Computed values

Fe diffusion along the Σ7 (321)[-111] symmetric tilt grain boundary in fcc Al / r2SCAN meta-GGA (remark: this method missed its lab check; metastable, as the host can rebuild around the defect) / energy of the segregated solute minus that at its most stable site in bulk Al: -0.67 eV